DFT results

TiCu₂Zn (space group F-43m, #216) by LDA => density of states within about 0.2 eV of the Fermi energy 0.431 states/eV per atom, average electron speed at the Fermi level 3.855 10⁵ m/s
Cu3PSe4 (space group P-43m) by rSCAN => density of states within about 0.2 eV of the Fermi energy 0.333 states/eV per atom
RbLiHgF₆ (space group P312, #149), constrained to the KLiHgF₆ lattice by AM05 => density of states within about 0.2 eV of the Fermi energy 1.064 states/eV per atom
RuCuZn₂ (space group Fm-3m, #225) by GGA-PBEsol => density of states within about 0.2 eV of the Fermi energy 0.299 states/eV per atom, average electron speed at the Fermi level 6.233 10⁵ m/s, G_Hill 56.29 GPa, isotropic Young's modulus in the Voigt–Reuss–Hill (VRH) scheme 152.6 GPa, c11 204.5 GPa, c12 160.8 GPa